First-principles data

crystal; case; theory; remark; result
m-ZrO2; Zr-site Ge paired with a F interstitial, defect charge of -3; DFT-r2SCAN; -; "atoms-in-molecules (AIM) charge of one oxygen atom 1.7 Å from the defect's center -1.30 e; atoms-in-molecules (AIM) charge of one oxygen atom 2.2 Å from the defect's center -1.28 e; atoms-in-molecules (AIM) charge of one oxygen atom 2.4 Å from the defect's center -1.31 e; atoms-in-molecules (AIM) charge of one oxygen atom 2.6 Å from the defect's center -1.31 e; atoms-in-molecules (AIM) charge of one zirconium atom 2.7 Å from the defect's center 2.67 e; atoms-in-molecules (AIM) charge of one oxygen atom 2.8 Å from the defect's center -1.31 e"
clean hexagonal La2O3(0001); "surface O atom (bonded to 2 La, and to Hf of the adsorbate; 0.9 Å above the adsorbate-free surface's top heavy atom) beside the adsorbed product of the step HfCl4 → HfCl3* + Cl*, surface coverage 0.83 nm⁻²"; r2SCAN on r2SCAN+rVV10 geometries; the product may have lower forms; net Bader charge of the oxygen atom in the ground state -1.29 e